DFT results

r²SCAN run on oxygen interstitial defect in a-Ga-Zn-O, Ga/Zn = 1/1, site forming a peroxide O–O dimer in charge state 0, first O bound to Zn (1.96 Å) and Zn (1.98 Å), second to Ga (1.91 Å) and Zn (2.17 Å) (remark: a learned potential made the glass; not checked against measurements, and a related check on crystals missed; a single hole may be bound too weakly; one site in one model) finished: correlation energy U including structural relaxation = -0.07 eV